Simulation summary

Formula	Case	Method	Remark	Result
an O vacancy with added 2 H near the interface of amorphous HfO2 on amorphous InGa3Zn2O8	2.5 Å into the amorphous InGa3Zn2O8 from interface 1	HSE06	one site in one model; not checked against measurements	total detachment energy of 2 H to free atoms at unchanged charge state +1 4.77 eV; total detachment energy of 2 H to free atoms at unchanged charge state 0 4.04 eV
defect complex V_O + 2 H near the heterointerface of an amorphous SiO2 film on amorphous InGaZnO4	a-InGaZnO4 side of interface 1, d = 3.3 Å	r2SCAN	one site in one model; includes a wider rearrangement of the stack; a lower structure may be missing; the passivant doesn't stay bonded at the defect; an unsure charge correction; not checked against measurements	E_bind(2 H) referenced to free atoms, positive for binding, at EF = EV of a-InGaZnO4 8.64 eV; EB (positive = exothermic binding) from 2 atomic H, midgap EF in a-InGaZnO4 7.13 eV; total binding energy with respect to 2 isolated H atoms (positive = stable), Fermi level at the a-InGaZnO4 conduction band edge 5.62 eV